(001)-oriented orthorhombic Ga6Co5Fe surface (No. 71), d_slab = 18.1 Å
functional: DFT-r2SCAN
surface energy: 1.83 J/m²